When hexagonal Zr2Ni3Si (P63/mmc) is calculated with PBEsol, the mass density is 7.78 g/cc, the E_hull (compound itself excluded from the hull) is 41 meV atom⁻¹ and the total DOS at the Fermi energy is 0.84 per eV per atom. We ran r²SCAN on tetragonal ordered W0.125Mo0.875 (P4/mmm) and found that its mass density is 11.34 g/cc, its E_hull (compound itself excluded from the hull) is 2 meV atom⁻¹, its E_coh per atom is 5.92 eV per atom and its total DOS at the Fermi energy is 0.56 per eV per atom. When hexagonal TiTaB4 (P6/mmm) is calculated with r²SCAN, the mass density is 8.56 g/cc, the E_hull (compound itself excluded from the hull) is 11 meV atom⁻¹, the E_coh per atom is 7.16 eV per atom and the total DOS at the Fermi energy is 0.22 per eV per atom. We ran r²SCAN on rhombohedral Ca3Nb4O12F2 (R-3m) and found that its mass density is 4.23 g/cc, its E_hull (compound itself excluded from the hull) is 39 meV atom⁻¹ and its E_coh per atom is 6.48 eV per atom. We ran r²SCAN on orthorhombic La3Ge5 (Fdd2) and found that its mass density is 6.43 g/cc, its E_hull (compound itself excluded from the hull) is -19 meV atom⁻¹, its E_coh per atom is 4.75 eV per atom and its total DOS at the Fermi energy is 0.49 per eV per atom. We ran r²SCAN on tetragonal ZrPdCu (I4mm) and found that its mass density is 8.87 g/cc, its E_hull (compound itself excluded from the hull) is 5 meV atom⁻¹, its E_coh per atom is 5.07 eV per atom and its total DOS at the Fermi energy is 0.45 per eV per atom. We ran r²SCAN on hexagonal NeEr9Ni18Al27 (P6/mmm) (spin-paired calculation) and found that its mass density is 6.55 g/cc and its total DOS at the Fermi energy is 0.318 per eV per atom. As measured, BiIrSe (P213) has a density of 12.82 g/cm³ (pyrite type, 298 K, ordered, X-ray density). We ran r2SCAN+rVV10 on ullmannite-type BiIrSe and found that its mass density is 12.62 g/cc, its E_hull (compound itself excluded from the hull) is -79 meV atom⁻¹ and its E_coh per atom is 4.57 eV per atom. When tetragonal TiNi15Al4 (P4/mmm) is calculated with r²SCAN, the mass density is 7.79 g/cc, the E_hull (compound itself excluded from the hull) is 0 meV atom⁻¹, the E_coh per atom is 4.88 eV per atom and the total DOS at the Fermi energy is 0.57 per eV per atom. In experiments on MgAl2O4 (Fd-3m), the density is 3.58 g/cm³ (293 K) and the cohesive energy is 6.101 eV per atom. When MgAl2O4 spinel is calculated with r²SCAN, the mass density is 3.58 g/cc, the E_hull (compound itself excluded from the hull) is -41 meV atom⁻¹ and the E_coh per atom is 6.15 eV per atom. When Ca2Ag5 (Ibam) is calculated with r²SCAN, the mass density is 6.77 g/cc, the E_hull (compound itself excluded from the hull) is 44 meV atom⁻¹, the E_coh per atom is 2.86 eV per atom and the total DOS at the Fermi energy is 0.38 per eV per atom. As measured, Cr2GeC (P63/mmc) has a density of 6.9 g/cm³ (211 MAX phase). When Cr2GeC MAX phase (P63/mmc) is calculated with r²SCAN, the mass density is 6.57 g/cc, the E_hull (compound itself excluded from the hull) is -10 meV atom⁻¹, the E_coh per atom is 4.66 eV per atom and the total DOS at the Fermi energy is 0.71 per eV per atom. When Nd3S2Br5 (Pnma) is calculated with r2SCAN+rVV10, the mass density is 5.37 g/cc and the E_hull (compound itself excluded from the hull) is -1 meV atom⁻¹. We ran r²SCAN on orthorhombic Ti6MoRh5 (Cmmm) and found that its mass density is 8.39 g/cc, its E_hull (compound itself excluded from the hull) is 8 meV atom⁻¹, its E_coh per atom is 5.83 eV per atom and its total DOS at the Fermi energy is 0.90 per eV per atom. When monoclinic Au2SbS2 (C2/m) is calculated with r2SCAN+rVV10, the mass density is 7.95 g/cc, the E_hull (compound itself excluded from the hull) is 34 meV atom⁻¹ and the E_coh per atom is 3.46 eV per atom. We ran r²SCAN on monoclinic TiPd15B8 (Cm) and found that its mass density is 9.36 g/cc, its E_hull (compound itself excluded from the hull) is 109 meV atom⁻¹, its E_coh per atom is 5.09 eV per atom and its total DOS at the Fermi energy is 0.28 per eV per atom. We ran r2SCAN+rVV10 on cubic La3ScO (Pm-3m) and found that its mass density is 5.97 g/cc, its E_hull (compound itself excluded from the hull) is 55 meV atom⁻¹, its E_coh per atom is 5.20 eV per atom and its total DOS at the Fermi energy is 0.81 per eV per atom. When monoclinic B2C18O4F12 (P21/c) is calculated with r²SCAN, the mass density is 2.08 g/cc, the E_hull (compound itself excluded from the hull) is 222 meV atom⁻¹ and the E_coh per atom is 5.85 eV per atom. When melilite-type Y2Be2GeO7 is calculated with r²SCAN, the mass density is 4.82 g/cc, the E_hull (compound itself excluded from the hull) is -18 meV atom⁻¹ and the E_coh per atom is 6.40 eV per atom. When monoclinic K2Ti2O5 (C2/m) is calculated with r2SCAN+rVV10, the mass density is 3.05 g/cc, the E_hull (compound itself excluded from the hull) is 12 meV atom⁻¹ and the E_coh per atom is 5.83 eV per atom. When Sr16Nb8PO24N7 (P2/m) is calculated with r²SCAN, the mass density is 5.14 g/cc, the E_hull (compound itself excluded from the hull) is 62 meV atom⁻¹ and the E_coh per atom is 5.92 eV per atom. When rhombohedral CaCrTi(PO4)3 (R3c) is calculated with r2SCAN+U, the mass density is 3.09 g/cc and the E_hull (compound itself excluded from the hull) is -5 meV atom⁻¹. When trigonal La4Sn2Br3 (P-3m1) is calculated with optB86b-vdW, the mass density is 5.65 g/cc, the E_hull (compound itself excluded from the hull) is 67 meV atom⁻¹ and the total DOS at the Fermi energy is 0.29 per eV per atom. We ran r²SCAN on PdP (P63/mmc) and found that its mass density is 7.33 g/cc, its E_coh per atom is 4.01 eV per atom and its total DOS at the Fermi energy is 0.399 per eV per atom. When triclinic Ba7MnW8O32 (P1) is calculated with B3LYP, the mass density is 6.05 g/cc and the E_hull (compound itself excluded from the hull) is 22 meV atom⁻¹. We ran r²SCAN on tetragonal Ba2AuScO4 (P4/mmm) and found that its mass density is 6.79 g/cc, its E_hull (compound itself excluded from the hull) is -41 meV atom⁻¹ and its E_coh per atom is 5.62 eV per atom. Experiment gives ScSb (Fm-3m) a cohesive energy of 774 kJ/mol, or 4.01 eV per atom (heats of formation). When ScSb (Pm-3m) (no spin) is calculated with r²SCAN, the mass density is 5.84 g/cc, the E_coh per atom is 3.96 eV per atom and the total DOS at the Fermi energy is 0.779 per eV per atom. When SrMnGe2O6 (C2/c) is calculated with r2SCAN+U, the mass density is 4.87 g/cc and the E_hull (compound itself excluded from the hull) is -19 meV atom⁻¹. When orthorhombic MgNiIr (Imma) is calculated with r²SCAN, the mass density is 10.54 g/cc, the E_hull (compound itself excluded from the hull) is 15 meV atom⁻¹, the E_coh per atom is 4.77 eV per atom and the total DOS at the Fermi energy is 0.68 per eV per atom. In the lab, EuTiO3 (Pm-3m) shows a density of 6.952 g/cm³ (perovskite type, X-ray cell volume). We ran r2SCAN+rVV10 on cubic EuTiO3 (Pm-3m) and found that its mass density is 7.00 g/cc, its E_hull (compound itself excluded from the hull) is 16 meV atom⁻¹, its E_coh per atom is 6.70 eV per atom and its total DOS at the Fermi energy is 0.26 per eV per atom. When orthorhombic Y11Ni4Zn9 (Cmmm) is calculated with r²SCAN, the mass density is 5.96 g/cc, the E_hull (compound itself excluded from the hull) is 15 meV atom⁻¹, the E_coh per atom is 3.60 eV per atom and the total DOS at the Fermi energy is 0.69 per eV per atom. When NaCeS2 (R-3m) is calculated with r²SCAN, the mass density is 3.79 g/cc, the E_hull (compound itself excluded from the hull) is -81 meV atom⁻¹ and the E_coh per atom is 4.83 eV per atom.